Computed values

Compound	Space group	System	Method	Result
Ni6Zn2N	Fm-3m, #225	-	HSE	density of states within about 0.2 eV of the Fermi energy 0.496 states/eV per atom
ordered Ge0.25Sn0.75O2	Pmmm, #47	-	evGW@r²SCAN	theoretical band gap Eg 3.27 eV
BaLaNO	R3m, #160	+1.5% biaxial strain in the (10-10) plane	GGA-PBEsol	lowest optical-branch frequency at the BZ center (negative for an imaginary mode) 49.98 cm⁻¹
Sc2Y	I4/mmm	-	OFR2	theoretical band gap Eg 0.00 eV
Mo4MgGeC2	P-6m2, #187	-	GGA-PBEsol	resistivity ρ at 300 K 31.8 μΩ-cm
Ta4Pt	C2/m, #12	-	SG4	density of states within about 0.4 eV of the Fermi energy 0.847 states/eV per atom
Au3BiS4	I-42m	-	GGA-PBEsol	incompressibility 77 GPa
Sn2TiTe6	C2/m, #12	-	r²SCAN+rVV10	E_form -0.35 eV atom⁻¹